{"compound": "Sr2RuNbO6", "space_group": "I4/m", "system": "-4.5% biaxial strain in the (001) plane", "method": "SevenNet-l3i5 (machine-learned potential)", "volume [Å³ per atom]": 12.4}
{"compound": "AuCuSn2", "space_group": "P3m1", "system": "+2% uniaxial strain along [0001], other dimensions held", "method": "PET-OMat-S (machine-learned potential)", "energy relative to the unstrained cell [meV/atom]": 3.246, "uniaxial stress, positive in tension [GPa]": 2.308}
{"compound": "K5TeCl3", "space_group": "P-62m", "method": "LDA", "remark": "doubtful", "hole mass (harmonic mean over directions) [m_e]": 0.773}
{"compound": "Ga₂TeSe", "space_group": "R3m", "method": "PET-OMAD-S+D3(BJ) (machine-learned potential)", "elastic constant C44 [GPa]": 16.60}